{"compound": "hexagonal ScAgGe(11-20) surface", "space_group": "P-6m2, No. 187", "system": "slab thickness = 4.3 Å", "method": "r²SCAN+SOC", "remark": "doubtful: it includes the strain energy of another functional's geometry", "γ_surf [J/m2]": 1.17}
{"compound": "orthorhombic rubidium triiodide(010) surface", "space_group": "Pnma, No. 62", "system": "slab thickness = 13.1 Å", "method": "LDA", "remark": "doubtful: it includes the strain energy of another functional's geometry", "γ_surf [J/m2]": 0.11}
{"compound": "tetragonal PtZn3(100) surface", "space_group": "I4/mmm, No. 139", "system": "slab thickness = 9.3 Å", "method": "LDA", "remark": "doubtful: it includes the strain energy of another functional's geometry", "γ_surf [J/m2]": 1.67}
{"compound": "tetragonal U2N2Te(101) surface", "space_group": "I4/mmm, No. 139", "system": "slab thickness = 11.0 Å", "method": "PBEsol", "γ_surf [J/m2]": 1.35}
{"compound": "tetragonal RuNi3Al4(110) surface", "space_group": "P4/mmm, No. 123", "system": "slab thickness = 6.2 Å", "method": "HSE06", "remark": "doubtful: it includes the strain energy of another functional's geometry", "γ_surf [J/m2]": 1.93}
{"compound": "tetragonal Sc5Ru4Pt(101) surface", "space_group": "P4/mmm, No. 123", "system": "slab thickness = 9.4 Å", "method": "PBEsol", "γ_surf [J/m2]": 2.39}
{"compound": "hexagonal VRh3(0001) surface", "space_group": "P6_3/mmc, No. 194", "system": "slab thickness = 10.7 Å", "method": "r²SCAN+rVV10", "γ_surf [J/m2]": 2.90}
{"compound": "monoclinic VAu(010) surface", "space_group": "P2_1/m, No. 11", "system": "slab thickness = 8.2 Å", "method": "HSEsol+SOC", "remark": "doubtful: it includes the strain energy of another functional's geometry", "γ_surf [J/m2]": 1.52}
{"compound": "InGeGaTe3", "space_group": "P3m1", "system": "(11-20) surface, 8.4 Å film", "method": "PBEsol", "γ_surf [J/m2]": 0.27}
{"compound": "rhombohedral ordered Cd0.8Hg0.2S0.6Se0.4(010) surface", "space_group": "R3m, No. 160", "system": "slab thickness = 4.2 Å", "method": "vdW-DF2", "remark": "doubtful: it includes the strain energy of another functional's geometry", "γ_surf [J/m2]": 0.37}
{"compound": "KTlAu2Te2", "space_group": "P-3m1", "system": "(11-20) surface, 11.6 Å film", "method": "HSE06", "remark": "doubtful: it includes the strain energy of another functional's geometry", "γ_surf [J/m2]": 0.21}
{"compound": "rhombohedral CoNi2Al4(0001) surface", "space_group": "R-3m, No. 166", "system": "slab thickness = 19.4 Å", "method": "PBEsol", "γ_surf [J/m2]": 1.77}